Computed values

| Compound | System | Method | Remark | IR band intensity per simulation cell (electric field along the surface normal) [km/mol] |
|---|---|---|---|---|
| α-cristobalite SiO2(101) with a single-silanol density of 4.9 nm⁻² | band of the antisymmetric Si-O stretch of O bonded to two Si (one mode per cell) at the reacting site before the step O-SiMe3* + MgCp2 → O-Mg(C5H5)* + Si(C5H5)Me3 (earlier: SiMe3(NMe2) binds at O-H and loses NMe2 as HNMe2), 1.6 nm² supercell | r²SCAN+rVV10 | not checked against measurements | 320 |